Within a learned potential, Reuss's bound at 300 K, on a structure that the potential relaxed and DFT didn't, Cr$_2$Ni$_3$B$_4$ (chromium nickel boride) (space group Immm) is found to have a MLFF Reuss bound on the bulk modulus at T = 300 K of 228.7 GPa.